Calculated properties

We ran r2SCAN+rVV10 with HSE06 band edges on the Fm-3m MgO(100)/Fm-3m MgSe(100) heterointerface, fit 2 and found that its valence band offset (MgO relative to MgSe) is -1.53 eV and its conduction band offset (MgO relative to MgSe) is 2.63 eV.

We ran r2SCAN+rVV10 on Fm-3m Al(111) on Ibam Ba2ZnSb2(010) and found that its closest atomic contact across the interface is 2.81 Å and its interface dipole potential is 1.53 eV.